crystal, symmetry, theory, remark, excess enthalpy over a mechanical mixture of C2 Ag2BiAsO6 and C2 Li2BiAsO6 [meV/atom]
LiAgBiAsO6, "R3, No. 146", SCAN, doubtful: it includes the strain energy of another functional's geometry, 17.03